Simulation summary

the reactant complex of the gas-phase ligand exchange MoO(CH3)Cl3 + Al(CH3)3 → MoO(CH3)2Cl2 + Al(CH3)2Cl, singlet / ωB97M-V//ωB97X-D3(BJ) (remark: not checked against measurements) / enthalpy relative to the separated reactants at 298 K -33.6 kJ/mol
reactant complex (RC) for the ligand-exchange reaction SiCl₂(CH₃)₂ + Al(CH₃)₃ → SiCl(CH₃)₃ + Al(CH₃)₂Cl in the gas phase, singlet / ωB97M-V//ωB97X-D3(BJ) (remark: not checked against measurements) / enthalpy relative to the separated reactants at 298 K -30.8 kJ/mol
intermediate formed when AlF₃ undergoes gas-phase ligand exchange with BBr₃ to yield AlBrF₂ and BBr₂F, singlet, with both the old and the new bonds / ωB97M-V//ωB97X-D3(BJ) (remark: not checked against measurements) / enthalpy relative to the separated reactants at 298 K -73.5 kJ/mol
product complex of the gas-phase ligand exchange Co(acac)2 + Si2H6 → CoH(acac) + CH3C(O)CHC(CH3)OSiH2SiH3, quartet; acac: acetylacetonate / ωB97M-V//ωB97X-D3(BJ) (remark: not checked against measurements) / enthalpy relative to the separated reactants at 298 K 67.7 kJ/mol
the reactant complex of the gas-phase protolysis NbCl5 + PH3 → Nb(PH2)Cl4 + HCl, singlet / PW6B95-D3(BJ)//ωB97X-D3(BJ) (remark: not checked against measurements) / enthalpy relative to the separated reactants at 298 K -58.2 kJ/mol